ilmenite-type MnGeO3(0001) surface in R-3, Mn-terminated, with 3 O beneath by r²SCAN+U => moment within spheres of topmost atoms (Mn) 3.95 μB
GaCr2V(100) surface in Ama2, terminated by half a plane of Cr, with VCrGa, pattern: 1 of 2 that end so beneath by r²SCAN => moment within spheres of topmost atoms (Cr) 3.46 μB, moment within spheres of topmost atoms (V) 1.94 μB
La2NiScO6 in P21/c, (010) surface, ending in O over O and La2NiScO2 by r²SCAN+U => moment within spheres of topmost atoms (Ni) 1.03 μB
double perovskite RuHoSr2O6(010) surface, O-terminated, with O and Sr beneath by r²SCAN (remark: 4f moments left out) => moment within spheres of topmost atoms (Ru) 1.36 μB
CePt2B in P6222, (0001) surface, ending in half a plane of B over CePt2 by r²SCAN => moment within spheres of topmost atoms (Ce) 1.00 μB
C2H20CuLi2N6O22P6 in P-1, (001) surface, ending in H (out of LiH) over HN (out of HNO), H (out of CH), N, C (out of CH), O (out of HNO), H, Li (out of LiH) and HN by r²SCAN+rVV10 => moment within spheres of topmost atoms (Cu) 0.76 μB
Ti2NiO5(110) surface in Cmcm, terminated by 2 O, with O beneath by r²SCAN+U => moment within spheres of topmost atoms (Ni) 1.65 μB
VKCs2F6(11-20) surface in R-3m, terminated by 2 F, with Cs2KVF2 beneath by r²SCAN+U => moment within spheres of topmost atoms (V) 1.50 μB
Ba3Gd4O9 in R32, (0001) surface, ending in Gd over 3 O by r²SCAN => moment within spheres of topmost atoms (Gd) 6.72 μB
NASICON-type SrMo2P3O12(10-14) surface, O-terminated, with O and Mo beneath by r²SCAN => moment within spheres of topmost atoms (Mo) 1.21 μB
Co2Ho3Ge3(010) surface in Cmcm, terminated by 2 Ho, with 2 Ge beneath by r²SCAN (remark: 4f moments left out) => moment within spheres of topmost atoms (Co) 1.36 μB
Cr2Sc2Ba3As2O5(103) surface in I4/mmm, terminated by half a plane of Ba, with As beneath by r²SCAN => moment within spheres of topmost atoms (Cr) 3.05 μB
Co3GaAl2 in P4/mmm, (001) surface, ending in half a plane of Ga over Co by r²SCAN => moment within spheres of topmost atoms (Co) 0.91 μB
Ag2NiCr2S6 in C2/m, (11-1) surface, ending in S over AgCr by r²SCAN => moment within spheres of topmost atoms (Cr) 1.89 μB
V5Ge3(100) surface in I4/mcm, V-terminated, with Ge beneath by r²SCAN => moment within spheres of topmost atoms (V) 1.57 μB
IrCa4O6(11-20) surface in R-3c, Ca2O2-terminated, with Ca beneath by r²SCAN => moment within spheres of topmost atoms (Ir) 0.46 μB